Computed values

orthorhombic PbUO4 (lead uranium oxide) (space group Pbcm), free holes
functional: HSE06 with spin–orbit coupling
maximum power factor per unit relaxation time (PF/τ) at 300 K: 4.0 ×10¹⁰ W/(m K² s)
maximum power factor per unit relaxation time (PF/τ) at 600 K: 10 ×10¹⁰ W/(m K² s)
maximum power factor per unit relaxation time (PF/τ) at 900 K: 16 ×10¹⁰ W/(m K² s)

orthorhombic BaCuO2 (barium copper oxide) (space group Cmcm)
functional: DFT (r2SCAN)
average phonon frequency of the Ba atoms: 106 cm-1
average phonon frequency of the Cu atoms: 218 cm-1
average phonon frequency of the O atoms: 348 cm-1

tetragonal Cu2BeSiTe4 (space group I-42m)
functional: r²SCAN+rVV10 and r²SCAN
maximum squared thickness-shear coupling factor: 0.6 %
max. e31,f (clamped film): 0.16 C m⁻²
highest piezoelectric harvester figure of merit: 0.2 GPa

orthorhombic BaSrMgSbP (space group Cmc21), at 300 K
functional: r²SCAN+rVV10
size of cubic forces relative to harmonic forces in per cent for classical thermal motion: 18
percentage share of four-phonon interactions in the scattering of heat-conducting phonons: 5
coherences' conductivity κC as a percentage of total lattice thermal conductivity: 3

CuAu-ordered Ga0.5Al0.5As, electron carriers
functional: PBEsol on HSE06 bands with spin–orbit coupling
phonon cutoff energy: 48 meV

CaSO4 (space group P6222), electrons
functional: r²SCAN with spin–orbit coupling
absolute Seebeck coefficient S(T = 600 K) at doping level N = 1e+18 cm⁻³: -528 uV/K
absolute Seebeck coefficient S(T = 600 K) at doping level N = 1e+19 cm⁻³: -332 uV/K
absolute Seebeck coefficient S(T = 600 K) at doping level N = 1e+20 cm⁻³: -150 uV/K
absolute Seebeck coefficient S(T = 600 K) at doping level N = 1e+21 cm⁻³: -42 uV/K

tetragonal BaSrTi2O6 (barium strontium titanium oxide) (space group I4mm), free holes
functional: HSE06 with spin–orbit coupling
absolute Seebeck coefficient S(T = 300 K) at doping level N = 1e+18 cm⁻³: 624 uV/K
absolute Seebeck coefficient S(T = 300 K) at doping level N = 1e+19 cm⁻³: 427 uV/K
absolute Seebeck coefficient S(T = 300 K) at doping level N = 1e+20 cm⁻³: 236 uV/K
absolute Seebeck coefficient S(T = 300 K) at doping level N = 1e+21 cm⁻³: 78 uV/K

rhombohedral In7Te10 (indium telluride) (space group R32), electron carriers
functional: r²SCAN with spin–orbit coupling
remark: The undoped crystal's own electrons and holes change the coefficient by 10 μV/K or more up to 10¹⁸ per cm³ at 900 K, and the second set's often at heavier doping and lower temperature too. Those values hang on the gap, and on giving electrons and holes the same relaxation time. r2SCAN usually makes a gap too narrow. In the DFT code and without spin-orbit coupling, HSE06 gives these bands a gap of 1.72 eV
absolute Seebeck coefficient S(T = 600 K) at doping level N = 1e+18 cm⁻³: -676 uV/K
absolute Seebeck coefficient S(T = 600 K) at doping level N = 1e+19 cm⁻³: -478 uV/K
absolute Seebeck coefficient S(T = 600 K) at doping level N = 1e+20 cm⁻³: -280 uV/K
absolute Seebeck coefficient S(T = 600 K) at doping level N = 1e+21 cm⁻³: -87 uV/K

Ta3AsP6O24 (space group R3)
functional: DFT (r2SCAN)
largest linear electro-optic coefficient: 7.69 pm/V
maximum electro-optic figure of merit n³r: 44.6 pm/V
maximum electro-optic figure of merit n³r/ε (ε along the field): 2.61 pm/V

orthorhombic CuAlHfS4 (copper aluminum hafnium sulfide) (space group Imma), at 600 K
functional: DFT (r2SCAN)
ω at 50% κph accumulation (100 nm grains): 45 cm-1
ω at 90% κph accumulation (100 nm grains): 154 cm-1

tetragonal Pd5HgAs (palladium mercury arsenide) (space group P4/mmm)
functional: DFT (r2SCAN)
Tc assuming an effective Coulomb repulsion μ* of 0.10: 0.00 K
Tc assuming an effective Coulomb repulsion μ* of 0.16: 0.00 K

MgB7 (space group Imma)
functional: r²SCAN with spin–orbit coupling
undoped electrical conductivity over relaxation time at 900 K: 0.00052 ×10¹⁸ per Ω m s

hexagonal LaZn3P3 (lanthanum zinc phosphide) (space group P63/m)
functional: DFT (r2SCAN)
remark: has imaginary modes
highest polar LO phonon frequency: 379 cm-1

hexagonal intermetallic CaCdPb (space group P-62m), free holes
functional: HSE06 with spin–orbit coupling
absolute Seebeck coefficient S(T = 300 K) at doping level N = 1e+18 cm⁻³: -29 uV/K
absolute Seebeck coefficient S(T = 300 K) at doping level N = 1e+19 cm⁻³: -29 uV/K
absolute Seebeck coefficient S(T = 300 K) at doping level N = 1e+20 cm⁻³: -32 uV/K
absolute Seebeck coefficient S(T = 300 K) at doping level N = 1e+21 cm⁻³: 8 uV/K

cubic Lu3Au3Sb4 (lutetium gold antimonide) (space group I-43d), at 600 K
functional: DFT (r2SCAN)
median phonon mean free path for heat conduction: 18 nm
median vg (heat carriers): 1.7 km s⁻¹
median lifetime of heat-carrying phonons: 9.4 ps

cubic Li4(BH4)(NH2)3 (space group I213), electron carriers
functional: r²SCAN with spin–orbit coupling
absolute Seebeck coefficient S(T = 300 K) at doping level N = 1e+18 cm⁻³: -432 uV/K
absolute Seebeck coefficient S(T = 300 K) at doping level N = 1e+19 cm⁻³: -240 uV/K
absolute Seebeck coefficient S(T = 300 K) at doping level N = 1e+20 cm⁻³: -84 uV/K
absolute Seebeck coefficient S(T = 300 K) at doping level N = 1e+21 cm⁻³: -17 uV/K